Calculated properties

When a (001)-oriented surface of Cs2MgH4 (cesium magnesium hydride) (#139) is calculated with DFT (r2SCAN), the ionization potential is 3.0 eV.